Calculated properties

We ran r2SCAN on Rb2TeBr4I2 (C2/m) and found that its lowest zone-center optical phonon frequency (negative if imaginary) is 23.05 cm^-1, its mean electronic dielectric constant ε∞ is 4.055 and its long-wavelength refractive index n∞ averaged over polarisation directions is 2.014.

When CaBiTe3 (C2/m) is calculated with PBEsol, the lowest zone-center optical phonon frequency (negative if imaginary) is 28.66 cm^-1.

When CdY2SiO6 (R-3) (on the lattice of CdLa2SiO6) is calculated with r2SCAN, the lowest zone-center optical phonon frequency (negative if imaginary) is 114.7 cm^-1.

We ran r2SCAN on AlB5N6 (P3m1) (at 2.5 GPa) and found that its lowest zone-center optical phonon frequency (negative if imaginary) is 163.1 cm^-1, its lattice thermal conductivity at 300 K, averaged over x, y and z is 222.6 W/mK, its phonon thermal conductivity perpendicular to the c-axis at 300 K is 286.9 W/mK and its average κL at 300 K (isotopically pure) is 280.5 W/mK.

We ran PET-OMAD-S (machine-learned potential) on HgGa2Se2 (R-3m) (remark: doubtful: it relaxed to a cell whose proportions differ from the given one's by over 8%) and found that its lowest zone-center optical phonon frequency (negative if imaginary) is 16.14 cm^-1.

When ordered In0.25Al0.75P0.5As0.5 (R3m) (at 4 GPa) is calculated with PBEsol, the lowest zone-center optical phonon frequency (negative if imaginary) is 45.51 cm^-1, the mean electronic dielectric constant ε∞ is 9.321, the long-wavelength refractive index n∞ averaged over polarisation directions is 3.053 and the Δn (ne − no) is 0.028.

We ran rVV10 on rhombohedral arsenic telluride (+1.6% biaxial strain in the (0001) plane, other dimensions held) and found that its lowest zone-center optical phonon frequency (negative if imaginary) is -60.31 cm^-1.

When NaGaP2Se3S3 (P1) is calculated with HSE06+D3, the lowest zone-center optical phonon frequency (negative if imaginary) is 56.13 cm^-1.